DFT results

HSE gives Hf2SnPtSe8 (P3m1, #156) a calculated energy gap of 0.69 eV.
GGA-PBEsol predicts that YAgAs (P-6m2, #187) (fixed YPdAs cell) has a calculated energy gap of 0.00 eV.